Relaxed structures from a DFT study of the reaction H* + H* → H2(g) (recombinative desorption) at two bonded surface atoms (Ga-H and N-H) on otherwise clean GaN(10-10), strained by −1.5% in its plane

They can include metastable forms and reference structures, such as a clean host or a free molecule. Learned potentials proposed many of the starting structures, and made any amorphous part.

A slab (Ga48H18N48), relaxed in r2SCAN+rVV10 with the first 48 atoms held:
114
Lattice="12.517 0 0 0 10.193 0 0 0 22.5" pbc="T T F"
H 0 4.592 6
H 3.129 4.592 6
H 6.258 4.592 6
H 9.388 4.592 6
H 0 9.689 6
H 3.129 9.689 6
H 6.258 9.689 6
H 9.388 9.689 6
H 0 2.244 6.53
H 3.129 2.244 6.53
H 6.258 2.244 6.53
H 9.388 2.244 6.53
H 0 7.341 6.53
H 3.129 7.341 6.53
H 6.258 7.341 6.53
H 9.388 7.341 6.53
Ga 0 0 7.487
Ga 3.129 0 7.487
Ga 6.258 0 7.487
Ga 9.388 0 7.487
N 0 1.92 7.487
N 3.129 1.92 7.487
N 6.258 1.92 7.487
N 9.388 1.92 7.487
Ga 0 5.096 7.487
Ga 3.129 5.096 7.487
Ga 6.258 5.096 7.487
Ga 9.388 5.096 7.487
N 0 7.016 7.487
N 3.129 7.016 7.487
N 6.258 7.016 7.487
N 9.388 7.016 7.487
Ga 1.565 2.548 8.414
Ga 4.694 2.548 8.414
Ga 7.823 2.548 8.414
Ga 10.952 2.548 8.414
N 1.565 4.468 8.414
N 4.694 4.468 8.414
N 7.823 4.468 8.414
N 10.952 4.468 8.414
Ga 1.565 7.645 8.414
Ga 4.694 7.645 8.414
Ga 7.823 7.645 8.414
Ga 10.952 7.645 8.414
N 1.565 9.565 8.414
N 4.694 9.565 8.414
N 7.823 9.565 8.414
N 10.952 9.565 8.414
N 1.575 1.907 10.237
N 4.694 1.897 10.225
N 7.813 1.907 10.237
N 10.952 1.901 10.234
Ga 4.694 5.055 10.25
N 1.564 6.991 10.231
N 4.694 6.997 10.232
N 7.823 6.991 10.231
N 10.952 6.994 10.233
Ga 1.563 5.046 10.261
Ga 7.825 5.046 10.261
Ga 10.953 5.049 10.268
Ga 10.952 10.148 10.264
Ga 1.564 10.156 10.261
Ga 4.694 10.15 10.261
Ga 7.824 10.156 10.261
Ga 0.005 2.538 11.147
Ga 9.383 2.537 11.148
Ga 0 7.636 11.146
Ga 3.126 7.645 11.138
Ga 6.262 7.645 11.138
Ga 9.388 7.636 11.146
Ga 3.153 2.522 11.181
Ga 6.234 2.522 11.181
N 0.003 4.459 11.218
N 3.141 4.452 11.204
N 6.247 4.452 11.203
N 9.385 4.459 11.218
N 0.001 9.556 11.21
N 3.127 9.56 11.207
N 6.261 9.56 11.207
N 9.387 9.556 11.21
N 0.001 1.884 13.032
N 3.161 1.909 13.036
N 6.227 1.909 13.036
N 9.386 1.884 13.032
N 0.002 6.976 13.031
N 3.127 6.964 13.022
N 6.26 6.964 13.022
N 9.386 6.976 13.03
Ga 0.002 5.049 13.145
Ga 3.095 5.038 13.066
Ga 6.293 5.038 13.065
Ga 9.386 5.049 13.143
Ga 0 10.15 13.133
Ga 3.126 10.177 13.127
Ga 6.262 10.177 13.128
Ga 9.388 10.15 13.133
Ga 1.583 2.667 13.707
Ga 7.805 2.667 13.707
Ga 10.953 2.68 13.714
Ga 1.568 7.783 13.706
Ga 4.694 7.792 13.665
Ga 7.819 7.783 13.706
Ga 10.952 7.777 13.711
N 4.694 4.433 13.938
N 1.576 4.458 13.994
N 7.812 4.459 13.993
N 10.952 4.464 13.996
N 1.568 9.564 13.982
N 4.694 9.558 13.952
N 7.82 9.563 13.982
N 10.952 9.56 13.986
Ga 4.694 2.474 14.112
H 4.694 4.778 14.897
H 4.694 2.061 15.6

A slab (Ga48H16N48), relaxed in r2SCAN+rVV10 with the first 48 atoms held:
112
Lattice="12.517 0 0 0 10.193 0 0 0 22.5" pbc="T T F"
H 0 4.592 6
H 3.129 4.592 6
H 6.258 4.592 6
H 9.388 4.592 6
H 0 9.689 6
H 3.129 9.689 6
H 6.258 9.689 6
H 9.388 9.689 6
H 0 2.244 6.53
H 3.129 2.244 6.53
H 6.258 2.244 6.53
H 9.388 2.244 6.53
H 0 7.341 6.53
H 3.129 7.341 6.53
H 6.258 7.341 6.53
H 9.388 7.341 6.53
Ga 0 0 7.487
Ga 3.129 0 7.487
Ga 6.258 0 7.487
Ga 9.388 0 7.487
N 0 1.92 7.487
N 3.129 1.92 7.487
N 6.258 1.92 7.487
N 9.388 1.92 7.487
Ga 0 5.096 7.487
Ga 3.129 5.096 7.487
Ga 6.258 5.096 7.487
Ga 9.388 5.096 7.487
N 0 7.016 7.487
N 3.129 7.016 7.487
N 6.258 7.016 7.487
N 9.388 7.016 7.487
Ga 1.565 2.548 8.414
Ga 4.694 2.548 8.414
Ga 7.823 2.548 8.414
Ga 10.952 2.548 8.414
N 1.565 4.468 8.414
N 4.694 4.468 8.414
N 7.823 4.468 8.414
N 10.952 4.468 8.414
Ga 1.565 7.645 8.414
Ga 4.694 7.645 8.414
Ga 7.823 7.645 8.414
Ga 10.952 7.645 8.414
N 1.565 9.565 8.414
N 4.694 9.565 8.414
N 7.823 9.565 8.414
N 10.952 9.565 8.414
N 1.565 1.898 10.232
N 4.694 1.898 10.232
N 7.823 1.898 10.232
N 10.952 1.898 10.232
N 1.565 6.995 10.232
N 4.694 6.995 10.232
N 7.823 6.995 10.232
N 10.952 6.995 10.232
Ga 1.565 5.05 10.264
Ga 4.694 5.051 10.264
Ga 7.823 5.051 10.264
Ga 10.952 5.051 10.264
Ga 1.565 10.147 10.264
Ga 4.694 10.147 10.264
Ga 7.823 10.147 10.264
Ga 10.952 10.147 10.264
Ga 0 2.539 11.147
Ga 3.129 2.539 11.147
Ga 6.258 2.539 11.147
Ga 9.388 2.539 11.147
Ga 0 7.636 11.147
Ga 3.129 7.636 11.147
Ga 6.258 7.636 11.147
Ga 9.388 7.636 11.147
N 0 4.459 11.211
N 3.129 4.459 11.211
N 6.259 4.459 11.211
N 9.388 4.459 11.211
N 0 9.555 11.212
N 3.129 9.555 11.211
N 6.259 9.555 11.211
N 9.388 9.555 11.211
N 0 1.88 13.029
N 3.129 1.88 13.029
N 6.258 1.88 13.029
N 9.388 1.88 13.029
N 0 6.976 13.029
N 3.129 6.976 13.029
N 6.258 6.976 13.029
N 9.388 6.976 13.029
Ga 0 5.05 13.134
Ga 3.129 5.05 13.134
Ga 6.258 5.05 13.133
Ga 9.388 5.05 13.133
Ga 0 10.147 13.134
Ga 3.129 10.147 13.133
Ga 6.258 10.147 13.133
Ga 9.388 10.147 13.133
Ga 1.565 2.68 13.713
Ga 4.694 2.68 13.714
Ga 7.823 2.68 13.713
Ga 10.952 2.68 13.713
Ga 1.565 7.777 13.713
Ga 4.694 7.777 13.713
Ga 7.823 7.776 13.713
Ga 10.952 7.777 13.713
N 1.565 4.464 13.989
N 4.694 4.464 13.988
N 7.823 4.464 13.988
N 10.952 4.464 13.988
N 1.565 9.56 13.988
N 4.694 9.56 13.988
N 7.823 9.56 13.988
N 10.952 9.56 13.988
